An ultrathin sheet of PTeAsSe2 was studied in PW91 (remark: doubtful: the gap is so narrow that the bands may be crossed or inverted), where its calculated electronic band gap equals 0.1 eV.
Within DFT-HSE06, an ultrathin sheet of SnZrS4 is found to have an E_vac − E_VBM of 7.2 eV.
Within MACE-MPA-0 (machine-learned potential), CoVHf2 (space group P4/mmm) is found to have a formation enthalpy of -0.1 eV atom⁻¹.
KSb2NbO6 (space group P4mm) was studied in SevenNet-0+D3(BJ) (machine-learned potential), where its lowest q = 0 optical phonon frequency ν_opt (minus sign if imaginary) equals -149.2 cm^-1.
Within DFT-PBEsol, Ca3AsSb (space group Pm-3m) (uniaxial strain ε = +1.2% along [110]) is found to have a strain energy per atom of 0.671 meV/atom and a σ_uniaxial (tensile > 0) of 0.598 GPa.
CoFe (space group Imma) was studied in MACE-MPA-0 (machine-learned potential), where its total energy with respect to the R-3m-ordered phase equals -1.558 meV/atom.
BiAsN2F2 (space group C2/c) was studied in PET-MAD-S 1.6+D3(BJ) (machine-learned potential) (remark: without LO-TO splitting), where its ω_max(Γ) equals 906 cm^-1.
Within MACE-MPA-0 (machine-learned potential), Ni3PtFe4 (space group Cmmm) is found to have a lowest q = 0 optical phonon frequency ν_opt (minus sign if imaginary) of 108.7 cm^-1.
Within DFT-PBEsol, NbSi5C6 (space group P3m1) (+0.8% biaxial strain in the (0001) plane) is found to have a V/N of 11 Å^3/atom.
Within DFT-PBEsol, MoWO6 (space group P21/m) (remark: doubtful: the gap is so narrow that the bands may be crossed or inverted) is found to have a calculated minimum direct band gap of 0.025 eV.
Within DFT-PBE, Te2SeO9 (space group P-3m1) (at 8 GPa) is found to have a lattice constant a of 5.252 Å, a unit-cell parameter c of 6.432 Å, a crystal density of 5.168 g/cm³, a mean nearest-neighbour distance of 1.828 Å, a min. Se–1NN distance of 1.788 Å and a largest Se–ligand distance in the first coordination shell of 1.788 Å.
Within PET-MAD-S 1.6 (machine-learned potential), ZnCdO2 (space group P-4m2) ((001)-plane biaxial strain: +2.4%) (remark: without LO-TO splitting) is found to have an ω_max(Γ) of 483 cm^-1.